crystal  system  theory  remark  quadrupole coupling C_Q of ¹⁷O [MHz]
amorphous InGaZnO4  O atom (bonded to 3 Ga; 3.63 Å from the defect) at an O vacancy (charge 0; the missing O was bonded to 1 In and 2 Ga; nearest metals Ga at 1.6 Å, Ga at 1.8 Å, In at 2.3 Å, Zn at 2.9 Å and Zn at 3.0 Å)  LAK on r²SCAN geometries  such values missed their lab check; a learned potential made the glass  4.79